First-principles data

tetragonal CsCuBr2 [#129] was studied in HSE06, where its formation enthalpy equals -1.24 eV atom⁻¹. trigonal Cd6S2SeTe3 [#156] was studied in r2SCAN, where its CBM effective mass equals 0.10 mₑ. rhombohedral TiSHCl [#160] was studied in LDA, where its directional harmonic mean hole mass ⟨1/mh*⟩⁻¹ equals 1.239 mₑ. hexagonal WTaS4 [#187] was studied in rev-vdW-DF2, where its density of states within about 0.2 eV of the Fermi energy equals 0.411 states/eV per atom, its VRH shear modulus G equals 35.20 GPa, its isotropic Young's modulus in the Voigt–Reuss–Hill (VRH) scheme equals 87.78 GPa, its elastic constant C11 equals 215.5 GPa, its elastic constant C12 equals 61.28 GPa and its elastic constant C13 equals 9.04 GPa. tetragonal RbAgHgSe2 [#119] was studied in LDA (remark: doubtful: the gap is so narrow that the bands may be crossed or inverted), where its computed band gap Eg equals 0.02 eV. AuInSnTe4 [I-4] (on the lattice of AgInSnTe4) was studied in evGW0@r2SCAN, where its computed band gap Eg equals 0.90 eV. trigonal Sc3Pd2Cu [#164] was studied in r2SCAN+rVV10, where its formation enthalpy equals -0.71 eV atom⁻¹. Within HSE06+D3(BJ), HfTaS2Se2 [C2/m] (-2.25% biaxial strain in the (100) plane) is found to have a density of states within about 0.2 eV of the Fermi energy of 0.237 states/eV per atom.